{"compound": "diffusion of the N self-interstitial along the (10-13) twin boundary in WC-type TaN", "method": "RPBE", "remark": "not checked against measurements", "ΔEm ([1-210]) [eV]": 1.13, "ΔEm ([30-3-2]) [eV]": 4.09, "lowest-direction migration energy relative to bulk [eV]": -1.29, "migration barrier in the easiest direction minus the bulk's, plus the segregation energy [eV]": -5.38}
{"compound": "MoN", "space_group": "Pnma", "system": "Be migration by the interstitial mechanism, axes b < c < a", "method": "RPBE on r2SCAN geometries", "remark": "not checked against measurements; the perfect host can distort, which makes this less sure", "Em in the (100) plane [eV]": 2.82, "upper limit on the migration energy for diffusion in all three dimensions [eV]": 3.39, "transition-state solution energy of Be, highest saddle, vs. elemental bulk Be [eV]": 4.78}
{"compound": "Ti2AlN", "space_group": "P63/mmc", "system": "Ag migration by the vacancy mechanism, on Al's site, paired with a vacancy of Al", "method": "RPBE on r2SCAN geometries", "remark": "not checked against measurements; activation energies built on it missed their lab check", "Em in the (001) plane [eV]": 0.71, "highest transition-state energy among the impurity hops, referenced to the ground-state impurity–vacancy complex [eV]": 0.60}
{"compound": "cubic Ni3Si", "space_group": "Pm-3m", "system": "Os diffusing by the vacancy mechanism, on Ni's site, paired with a vacancy of Ni", "method": "RPBE on r2SCAN geometries", "remark": "not checked against measurements; activation energies built on it missed their lab check", "3D migration barrier [eV]": 1.28, "highest transition-state energy among the impurity hops, referenced to the ground-state impurity–vacancy complex [eV]": 1.28}
{"compound": "hexagonal CW", "space_group": "P-6m2", "system": "La diffusing by the vacancy mechanism, on W's site, paired with a vacancy of W", "method": "optB86b-vdW on r2SCAN geometries", "remark": "not checked against measurements; activation energies built on it missed their lab check", "Em in the (001) plane [eV]": 5.15, "upper limit on the migration energy for diffusion in all three dimensions [eV]": 5.15, "highest transition-state energy among the impurity hops, referenced to the ground-state impurity–vacancy complex [eV]": 1.33}
{"compound": "cubic AlRu", "space_group": "Pm-3m", "system": "vacancy-mediated Ru self-diffusion, self-diffusion", "method": "PBEsol on r2SCAN geometries", "remark": "not checked against measurements; activation energies built on it missed their lab check", "3D migration barrier [eV]": 2.30}
{"compound": "cubic CZr", "space_group": "Fm-3m", "system": "In interstitial migration", "method": "RPBE on r2SCAN geometries", "remark": "not checked against measurements", "3D migration barrier [eV]": 3.31, "transition-state solution energy of In, highest saddle, vs. elemental bulk In [eV]": 11.59, "relative energy of the true interstitial configuration, referenced to the most stable configuration with the atom on a host site [eV]": 1.96, "activation energy for migration as a true interstitial, with no stop on a host atom's site [eV]": 1.35}
{"compound": "orthorhombic Si2Ti", "space_group": "Cmcm", "system": "Pt interstitial migration, axes a < c < b", "method": "DFT-r2SCAN", "remark": "not checked against measurements", "migration barrier Em (∥ [100]) [eV]": 2.72, "Em in the (010) plane [eV]": 2.78, "upper limit on the migration energy for diffusion in all three dimensions [eV]": 3.89, "transition-state solution energy of Pt, highest saddle, vs. elemental bulk Pt [eV]": 3.87}
{"compound": "Al", "space_group": "Fm-3m", "system": "Hf migration by the vacancy mechanism, on Al's site, paired with a vacancy of Al", "method": "RPBE on r2SCAN geometries", "remark": "not checked against measurements", "3D migration barrier [eV]": 1.33, "highest transition-state energy among the impurity hops, referenced to the ground-state impurity–vacancy complex [eV]": 1.33, "solute–vacancy binding energy (positive = attractive) [eV]": 0.09}
{"compound": "MoC", "space_group": "P-6m2", "system": "Fe migration by the vacancy mechanism, on Mo's site, paired with a vacancy of Mo", "method": "RPBE on r2SCAN geometries", "remark": "not checked against measurements; activation energies built on it missed their lab check", "Em in the (001) plane [eV]": 2.91, "upper limit on the migration energy for diffusion in all three dimensions [eV]": 3.28, "highest transition-state energy among the impurity hops, referenced to the ground-state impurity–vacancy complex [eV]": 2.26}
{"compound": "diffusion of the pair of substitutional Al and a vacancy on Si sites along the (112)[1-10] symmetric tilt grain boundary in C11b MoSi2", "method": "DFT-PBEsol", "remark": "not checked against measurements", "ΔEm ([1-10]) [eV]": 1.96, "ΔEm ([11-1]) [eV]": 2.90, "lowest-direction migration energy relative to bulk [eV]": 1.34, "migration barrier in the easiest direction minus the bulk's, plus the segregation energy [eV]": -0.80}
{"compound": "hexagonal NV", "space_group": "P-6m2", "system": "Na interstitial migration", "method": "RPBE on r2SCAN geometries", "remark": "not checked against measurements; a structure wasn't relaxed in its final electronic state", "migration barrier Em (∥ [001]) [eV]": 0.46, "3D migration barrier [eV]": 0.91, "transition-state solution energy of Na, highest saddle, vs. elemental bulk Na [eV]": 12.01}